First-principles data

Q: What does r2SCAN give for Mg4CaBa3 (P4/mmm, tetragonal)?
A: The bare intraband plasma frequency ħω_p is 3.57 eV, the smallest principal value of unscreened ħω_p is 3.17 eV, the lowest-energy plasmon is 8.48 eV, the Q_LSP (−ε′/ε″) at 633 nm is 0.26, the fraction of incident sunlight absorbed by an opaque specimen is 39 % and the fraction of daylight transmitted by a 10-nm-thick film is 36 %.